First-principles data

crystal	space group	system	functional	remark	result
TaRuRhGe	-	(100)-oriented film, ca. 8 Å thick, outermost rhodium exchanged for iridium	hybrid DFT (HSE06)	-	vacuum work function 4.79 eV
La$_2$Zn$_4$InGa$_3$	P-4m2	neutral $\mathrm{V_{Zn}}$ center (site 1 of 3), supercell of 30 atoms	BEEF-vdW	-	electronic density of states near the Fermi level (within about 0.4 eV) 0.381 states/eV per atom
Ni$_3$Cu (100) surface	Imm2	film 4.9 angstroms in thickness	EAM (force field)	-	surface energy γ 3.15 J m⁻²
CdZnS$_2$ (110) surface	Pmn2$_1$	film 3.4 angstroms in thickness	N12-SX	-	calculated bandgap energy 3.45 eV
La3Pt2	R-3	neutral Pt-on-La antisite (14-fold site), 30-atom cell, La-rich	hybrid DFT (HSE06)	doubtful: it includes the strain energy of another functional's geometry	formation energy E$_f$ 1.34 eV
Fe$_3$Ni$_4$Ga	I4/mmm	neutral $\mathrm{Ni_{Ga}}$ center, supercell of 32 atoms	N12	-	electronic density of states near the Fermi level (within about 0.4 eV) 0.948 states/eV per atom; spin polarization near E$_F$ -58.96 %; M$_{tot}$ per cell 38.86 μB; max. atomic spin moment m$_s$ 2.582 μB
In$_3$Al$_2$PN$_3$As	Pm	-	DFT (r2SCAN)	doubtful: the cells may differ in a second way, such as a distortion that only some of them made, so their differences needn't come from the stated change	mean atomic volume 18.1 Å^3/atom
AgCu$_2$BiF$_8$	I-4	-	DFT (r2SCAN)	-	lattice parameter a 5.608 Å; c-axis length 10.28 Å
CaBe$_2$P$_2$ (10-11) surface	P-3m1	film 8.7 angstroms in thickness	mTASK	-	VBM depth below vacuum 3.64 eV
Ba$_2$FeNbO$_6$	Fm-3m	$\mathrm{Cl_{O}}$ center, substitution level 1/24	DFT (r2SCAN)	not the ground state	M$_{tot}$ per cell 19 μB; max. atomic spin moment m$_s$ 3.964 μB
VAl2B2O7	R32	W substituting for V, 1 in 4	DFT-PBEsol	-	M$_{tot}$ per cell 11 μB; max. atomic spin moment m$_s$ 2.324 μB
Sc$_2$TeS	P6$_3$/mmc	-	DFT (r2SCAN)	-	electronic density of states near the Fermi level (within about 0.4 eV) 0.403 states/eV per atom
Mg$_2$Hf$_2$Pt$_3$	R3m	neutral $\mathrm{Hf_{Mg}}$ center (13-fold site), 28-atom supercell, referenced to the pure elements	PET-OMAD-S (machine-learned potential)	-	formation energy E$_f$ 0.32 eV
BaCu$_3$InS$_4$	Ama2	$\mathrm{Al_{In}}$ center, substitution level 1/4	r2SCAN+SOC	doubtful: it includes the strain energy of another functional's geometry	substitution energy E$_{sub}$ -1.36 eV
Mo3FeS4	P-1	-	hybrid DFT (HSE06)	-	max. atomic spin moment m$_s$ 3.530 μB
Ag4SnSb	P4/mmm	(110) surface, 5.2 Å film	DFT (r2SCAN)	-	surface energy γ 0.44 J m⁻²